With r²SCAN, we obtain for Zr$_5$HfN$_6$ (space group C2/m) a d$_{NN}$(Hf–N) of 2.25 angstrom and a d$_{NN}$(Zr–N) of 2.29 angstrom.